Calculated properties

With r2SCAN, we obtain for Bi2SrO6 (P-31m) (external pressure of 2.5 GPa) a harmonic mean of the directional hole effective masses of 3.637 m_e.
Calculations on Co8BC3 (C2/m) (alternating spin-up and spin-down (001) planes) with PBEsol yield a density of states N(E) averaged over approximately E_F ± 0.4 eV of 1.093 states/eV per atom, a spin polarisation in the vicinity of the Fermi level of -7.27 %, a highest spin moment of any atom of 0.092 μB and an energy difference ΔE relative to the calculation started from ferromagnetic (FM) order of 0.00 meV per Co atom.
With PET-MAD-S 1.6 (machine-learned potential), we obtain for Cd3ZnS2Te2 (R3m) (-1% biaxial strain in the (0001) plane) an energy relative to the unstrained structure of 1.593 meV/atom and an average in-plane normal stress (+ tensile, − compressive) of -0.915 GPa.
Calculations on C4H5BrN2O (P-1) (at 3 GPa) with HSE12+SOC (remark: doubtful) yield an electron band mass of 2.11 m_e.